Simulation summary

hybrid DFT (HSE06) run on amorphous Si49Ta45Y6 oxynitride with 6% N (remark: a learned potential made the glass) finished: calculated band gap including tail states = 4.44 eV
hybrid DFT (HSE06) run on amorphous Al61Si39 oxynitride with 32% N (remark: a learned potential made the glass) finished: calculated band gap including tail states = 4.40 eV
DFT (r2SCAN) run on amorphous Si oxynitride with 31% N (remark: a learned potential made the glass) finished: calculated band gap including tail states = 4.07 eV
DFT (r2SCAN) run on amorphous 71.8SiO₂-17.9Al₂O₃-10.3La₂O₃ (mol%) (remark: a learned potential made the glass) finished: calculated band gap including tail states = 4.24 eV
hybrid DFT (HSE06) run on amorphous 61.3SiO₂-31.2MgO-7.5Al₂O₃ (mol%) (remark: a learned potential made the glass) finished: calculated band gap including tail states = 5.45 eV
DFT (r2SCAN) run on amorphous 41.8Al₂O₃-58.2SiO₂ (mol%) (remark: a learned potential made the glass) finished: calculated band gap including tail states = 4.47 eV
hybrid DFT (HSE06) run on amorphous Si64Al30Ti6 oxide (remark: a learned potential made the glass) finished: calculated band gap including tail states = 4.64 eV
hybrid DFT (HSE06) run on amorphous 77.3SiO₂-22.7La₂O₃ (mol%) (remark: a learned potential made the glass) finished: calculated band gap including tail states = 5.84 eV